Simulation summary

formula; case; method; remark; avg. Ti 2p ΔBE (initial state, vs. electrode-interior avg.) [eV]; lowest Ti 2p binding energy shift in the initial-state approximation, relative to the average binding energy in the electrode interior [eV]; maximum initial-state Ti 2p core-level shift relative to the mean line inside the electrode [eV]
metal-insulator-metal stack of monoclinic (001) HfO2 with (111) TiN electrodes; model's 3 Ti atoms bonded to three N and three O in the electrode in a stack; PBEsol on r²SCAN geometries; "atoms' shifts narrowly missed their lab check; one small model of the interface"; 0.01; -0.03; 0.03
amorphous HfO2 and amorphous SiO2 between TiN(001) electrodes with 1.7 more O per nm²; model's 39 Ti atoms bonded to six N in the electrode in a stack; PBEsol on r²SCAN geometries; "atoms' shifts narrowly missed their lab check; one small model of the interface"; -0.04; -0.22; 0.12
TiN(001)/m-ZrO2(010)/TiN(001) (+5.5 O/nm²); model's 6 Ti atoms bonded to five N and two O in the electrode in a stack; PBEsol on r²SCAN geometries; "atoms' shifts narrowly missed their lab check; one small model of the interface"; 1.10; 0.99; 1.23